{"formula": "bare Mo(110)", "case": "surface Mo atom (bonded to 10 Mo, and to O of the adsorbate; 0.1 Å above the adsorbate-free surface's top heavy atom; one of 4 alike) beside intact adsorbed Ti(OiPr)4, coverage 0.65 per nm²", "xc": "RPBE ΔSCF on r2SCAN+rVV10 geometries", "remark": "its lab check passed, but had no case like this", "core-level Mo 3d5/2 binding energy (from the Fermi level, calibrated to one measured line) [eV]": 227.77, "core-level Mo 3d5/2 binding-energy shift (relative to the substrate's own line) [eV]": -0.13}